Calculated properties

Within r2SCAN meta-GGA, the (0001) surface of Pt2Zn (P-3m1) is found to have a vacuum work function of 5.12 eV. Within HSE06 hybrid DFT, ZnAl2P2S (Pca21) is found to have a calculated minimum vertical gap between the valence and conduction bands of 3.20 eV. Within r2SCAN meta-GGA, RhAlO₃ (#148) is found to have a calculated minimum vertical gap between the valence and conduction bands of 1.90 eV. Within optB86b-vdW, NbKTe₂ (#194) is found to have a heat of formation of -0.68 eV atom⁻¹. Hf3ZrNi4 (Pmm2) was studied in r2SCAN meta-GGA, where its bulk modulus B equals 158 GPa. The (0001) surface of Pt₆Nb₄Ti₅B₁₈ (#187) was studied in r2SCAN meta-GGA, where its γ_surf equals 2.53 J m⁻². Within r2SCAN meta-GGA, Co₄NiTe₁₀ (#12) is found to have a modulus of rigidity (G) of 19 GPa and an E of 49 GPa. Within r2SCAN+rVV10, the (112̄0) surface of ScAgTe₂ (#156) is found to have a γ_surf of 0.52 J m⁻². Be₆Zn₄Ge₃Si₇N₂₀ (#6) (carriers: holes) was studied in HSE06 with spin-orbit coupling where it matters, averaged at 300 K, where its direction-averaged hole mass from HSE06 equals 1.25 m0. Within r2SCANh, W₈Sb₁₆O₄₇S (#1) is found to have a calculated E_gap of 2.03 eV. Within r2SCAN+rVV10, CuPTe₂ (#15) is found to have a net magnetization of 0.00 μ_B/atom. The (010) surface of yttrium metaborate (#14) was studied in r2SCAN+rVV10, where its γ_surf equals 0.82 J m⁻². Within r2SCAN+rVV10, Cs₂Mg₂NH₂Br₅ (#38) is found to have a calculated E_gap of 4.69 eV. YbBaS₂ (#166) was studied in r2SCAN+rVV10, where its bulk modulus B equals 57 GPa. Zr₂TeI₂ (#194) was studied in optB86b-vdW, where its net magnetization equals 0.00 μ_B/atom. Ti₄Ga₂NaKO₁₂ (#11) was studied in r2SCAN+rVV10, where its net magnetization equals 0.00 μ_B/atom.